DFT results

Compound; Symmetry; Method; Result
Ni8GeP2; Immm, #71; r²SCAN; "ε2 at 3 eV excluding the intraband (Drude) term 9.7; ε2 at 5 eV excluding the intraband (Drude) term 7.7"
Nb5Ru4Si4; I4/m, #87; r²SCAN; "ε2 at 3 eV excluding the intraband (Drude) term 19; ε2 at 5 eV excluding the intraband (Drude) term 9.6"
TiTa2S6; C2/m, #12; r2SCAN+rVV10; "ε2 at 0.5 eV excluding the intraband (Drude) term 3.2; ε2 at 0.75 eV excluding the intraband (Drude) term 1.1; ε2 at 1 eV excluding the intraband (Drude) term 3.0; ε2 at 1.25 eV excluding the intraband (Drude) term 6.8; ε2 at 1.5 eV excluding the intraband (Drude) term 7.5; ε2 at 2 eV excluding the intraband (Drude) term 9.8"
Ni5SiP; P4/mmm, #123; r²SCAN; "ε2 at 0.5 eV excluding the intraband (Drude) term 43; ε2 at 0.75 eV excluding the intraband (Drude) term 29; ε2 at 1 eV excluding the intraband (Drude) term 55; ε2 at 1.25 eV excluding the intraband (Drude) term 48; ε2 at 1.5 eV excluding the intraband (Drude) term 38; ε2 at 2 eV excluding the intraband (Drude) term 19"
Pd4AgAl; P4/mmm; r²SCAN; "ε2 at 3 eV excluding the intraband (Drude) term 11; ε2 at 5 eV excluding the intraband (Drude) term 5.6"
Ni2Zn3; P4/mmm, #123; r²SCAN; "ε2 at 3 eV excluding the intraband (Drude) term 8.8; ε2 at 5 eV excluding the intraband (Drude) term 7.5"
SnVSe2; P-6m2, #187; r²SCAN; "ε2 at 3 eV excluding the intraband (Drude) term 13; ε2 at 5 eV excluding the intraband (Drude) term 8.0"
Sc3Pt4Ge4; Immm, #71; r²SCAN; "ε2 at 3 eV excluding the intraband (Drude) term 18; ε2 at 5 eV excluding the intraband (Drude) term 9.6"
Ba2ScPt4Sn3; P-4m2, #115; r²SCAN; "ε2 at 3 eV excluding the intraband (Drude) term 8.8; ε2 at 5 eV excluding the intraband (Drude) term 6.2"
CeNi; Cmcm; r²SCAN; "ε2 at 3 eV excluding the intraband (Drude) term 18; ε2 at 5 eV excluding the intraband (Drude) term 6.7"
LiCa2Rh3; R-3m, #166; r²SCAN; "ε2 at 3 eV excluding the intraband (Drude) term 13; ε2 at 5 eV excluding the intraband (Drude) term 5.7"
MnCo5Al4; P4/mmm, #123; r²SCAN; "ε2 at 0.5 eV excluding the intraband (Drude) term 36; ε2 at 0.75 eV excluding the intraband (Drude) term 37; ε2 at 1 eV excluding the intraband (Drude) term 28; ε2 at 1.25 eV excluding the intraband (Drude) term 28; ε2 at 1.5 eV excluding the intraband (Drude) term 21; ε2 at 2 eV excluding the intraband (Drude) term 14"
Ba2Au3Zn6; P-62m, #189; r²SCAN; "ε2 at 0.5 eV excluding the intraband (Drude) term 102; ε2 at 0.75 eV excluding the intraband (Drude) term 63; ε2 at 1 eV excluding the intraband (Drude) term 37; ε2 at 1.25 eV excluding the intraband (Drude) term 22; ε2 at 1.5 eV excluding the intraband (Drude) term 22; ε2 at 2 eV excluding the intraband (Drude) term 17"
YScTeS; R3m, #160; r²SCAN; "ε2 at 3 eV excluding the intraband (Drude) term 7.0; ε2 at 5 eV excluding the intraband (Drude) term 6.2"
Mg3Pd2In9; Immm, #71; r²SCAN; "ε2 at 3 eV excluding the intraband (Drude) term 10; ε2 at 5 eV excluding the intraband (Drude) term 3.5"
La6Si2SbTe3; C2/m; r2SCAN+rVV10; "ε2 at 0.5 eV excluding the intraband (Drude) term 0.36; ε2 at 0.75 eV excluding the intraband (Drude) term 1.1; ε2 at 1 eV excluding the intraband (Drude) term 5.9; ε2 at 1.25 eV excluding the intraband (Drude) term 8.8; ε2 at 1.5 eV excluding the intraband (Drude) term 9.0; ε2 at 2 eV excluding the intraband (Drude) term 6.9"